Calculated properties

With r2SCAN meta-GGA, we obtain for Y2CdGa3Ge (Cmcm) a crystal density of 6.46 g/cm3, a formation energy with respect to competing phases of 48 meV atom⁻¹, a cohesive energy of 3.71 eV atom⁻¹ and a N(EF) of 0.30 per eV per atom.

With r2SCAN+rVV10, we obtain for tetragonal PTO (P4mm) an incompressibility of 90 GPa. Experiment gives PbTiO3 (P4mm) a bulk modulus of 81.56 GPa.

With r2SCAN meta-GGA, we obtain for cobalt nickel germanide (CoNi2Ge4) (C2/m) a crystal density of 7.90 g/cm3, a formation energy with respect to competing phases of 58 meV atom⁻¹, a cohesive energy of 4.34 eV atom⁻¹ and a N(EF) of 0.46 per eV per atom.

With r2SCAN+rVV10, we obtain for TiCuCsSeS2 (Pnma) a calculated min. direct gap of 0.75 eV.

Calculations on titanium tantalum gold carbide (Ti2TaAu2C2) (R-3m) with r2SCAN meta-GGA yield a ΔHf of -0.73 eV atom⁻¹.

Calculations on the (10-12) facet of Pt-Zr-Al compound Pt2ZrAl (P63/mmc) with r2SCAN meta-GGA yield a specific surface energy of 1.96 J/m².

Calculations on the (001) facet of Zn9O8F2 (P-4m2) with r2SCAN meta-GGA yield a specific surface energy of 0.12 J/m².

Calculations on MgZn3(SeH)Se3Cl (P21/m) with HSE06+D3 yield a ΔHf of -0.93 eV atom⁻¹.

Calculations on cadmium palladium tin oxide (CdPdSn2O6) (Cmmm) with DD-r2SCANH with spin-orbit coupling yield a calculated Eg of 1.90 eV.

Calculations on Nb16Ca6TlRbO32 (P1) with GGA-PBEsol yield a mean atomic volume of 13.0 Å^3/atom.

With r2SCAN+U, we obtain for lanthanum copper nickel oxide (La8CuNi3O16) (C2/m) a ΔHf of -3.01 eV atom⁻¹.

With r2SCAN meta-GGA, we obtain for the (100) facet of Sc-W-Al compound Sc2WAl3 (P4332) a specific surface energy of 1.68 J/m².